Computed values

Bi12GeO20 in I23; the study of doping limits (r2SCAN, against HSE06's band edges); EC − EF at the n-type doping limit 0.62 eV; Fermi-level limit for hole doping, measured upward from the top of the valence band 1.21 eV
Mn2Te4Zn in Fd-3m; r2SCAN meta-GGA; maximum local magnetic moment 4.13 μ_B; magnetization 0.49 T; unsigned degree of spin polarisation at EF 99 %; energy of the lowest non-ferromagnetic order relative to the ferromagnetic state 68 meV per magnetic atom
Mg3NF3 in Pm-3m; r2SCAN meta-GGA; density 3.21 g/cm3; E_hull (compound itself excluded from the hull) -15 meV per atom; cohesive energy 4.61 eV/atom; vs experiment: density 3.18 g/cm³ (cubic, X-ray density, powder X-ray diffraction)
MgNi2P in Pnma; r2SCAN meta-GGA; bulk modulus 149 GPa
CoRhY3 (100) in P2_1/m; r2SCAN meta-GGA; γ_surf 1.01 J/m²
L12 ScPt3 in Pm-3m; r2SCAN meta-GGA; density 16.63 g/cm3; E_hull (compound itself excluded from the hull) -134 meV per atom; cohesive energy 6.39 eV/atom; Fermi-level density of states 0.73 per eV per atom
perovskite CrO3Tm; r2SCAN+U+rVV10, without spin-orbit coupling, at 300 K; electron density-of-states effective mass 3.83 mₑ; m*_DOS,h 8.34 mₑ
Hf5MoN6 in C2/m, dilute Cu solute; r2SCAN meta-GGA; enthalpy of solution of Cu 0.11 eV; Cu dissolution enthalpy under solute-saturated conditions 0.11 eV; relaxation volume of the Cu solute -0.8 Å³; heat of solution at saturation minus that from the element 0.00 eV
As2Ru2Sr (001) in I4/mmm; r2SCAN meta-GGA; work function 1.56 eV
Bi4HgPd6Sr (001) in P-1; r2SCAN meta-GGA; γ_surf 0.61 J/m²
Ag2Ba2Te3 in C2/m; HSE06 hybrid DFT; theoretical band gap Eg 1.98 eV
KLaTe2 in R-3m; r2SCAN meta-GGA; net magnetization 0.00 Bohr magnetons per atom
O6Ti2Zr in Pbcn; r2SCAN meta-GGA; average volume per atom 10.5 Å3/atom
chalcopyrite MgSnAs2 in I-42d, gap: G0W0, wavelength: 589, thickness: 500; r2SCAN+rVV10 with independent particles and G0W0's gap, at long wavelengths; n(0) (IPA) 3.03; static birefringence Δn (IPA) 0.040
LiYGe in P-62m; r2SCAN+rVV10; average volume per atom 20.3 Å3/atom
L12 AgCu3 in Pm-3m; revTPSS; density 9.79 g/cm3; Fermi-level density of states 0.30 per eV per atom
AgIn5Rh6 (010) in Cmmm; r2SCAN meta-GGA; γ_surf 1.47 J/m²
Cu3PS2Se2 in Pmn2_1; derived from HSE06, and from the study of doping limits (r2SCAN, against HSE06's band edges); doping-limit window width 1.57 eV
OPYZn in R-3m; r2SCAN+rVV10; enthalpy of formation -2.11 eV/atom
AuN40Si29 in P1; r2SCAN meta-GGA; average volume per atom 10.5 Å3/atom
ZrFe4Al in F-43m, (111) surface; r2SCAN meta-GGA; ΔE_H* (r2SCAN) -0.90 eV; ΔE_S* (r2SCAN) -2.66 eV; E_ads(H) − E_ads(S) (r2SCAN) 1.77 eV
Sb4SeTe2 in R-3m; HSE06 hybrid DFT; theoretical band gap Eg 0.00 eV
CaN3W in C2/m; r2SCAN meta-GGA; electronic contribution to the dielectric constant from r2SCAN 7.76
Ni3S8Ta2 in Pbam, neutral sulfur vacancy, S-rich chemical potentials; r2SCAN meta-GGA; defect formation enthalpy ΔHf 2.25 eV
epsilon-Bi2O3 in Pccn, interstitial F; r2SCAN, against HSE06's band edges; position of the defect's donor level below E_CBM 2.48 eV; ionisation energy of the defect's deepest level with respect to the closer band edge 0.79 eV; acceptor ionisation energy (EA − EV) 0.79 eV
Ga2O7Sn2 (120) in P2_1/c; band alignment in G0W0 (on r2SCAN's bands); ionization energy (G0W0) 9.08 eV; E_vac − E_CBM (G0W0, most stable face) 5.20 eV
D03 TaW3; r2SCAN meta-GGA; enthalpy of formation -0.09 eV/atom
Dy2Re2Si2B in C2/m; r2SCAN meta-GGA (remark: 4f levels left out); theoretical band gap Eg 0.00 eV
Cu3Si in P6_3/mmc; r2SCAN meta-GGA; current spin polarisation (positive for majority spin) 0.00 %; minimum plasma frequency over all directions 6.83 eV; ωp (maximum over directions) 7.59 eV; resistivity scaling figure of merit ρ0 × λ 9.5 10⁻¹⁶ Ω m²; minimum ρλ over the transport axes 8.3 10⁻¹⁶ Ω m²; ρ × λ (worst-case axis) 10.2 10⁻¹⁶ Ω m²
RbCr3O8 in C2/m; r2SCAN+rVV10; average volume per atom 15.0 Å3/atom
Ir5Mn in C2/m; r2SCAN meta-GGA; bulk modulus 315 GPa
Au4In3Sb in Pmm2; r2SCAN meta-GGA; net magnetization 0.00 Bohr magnetons per atom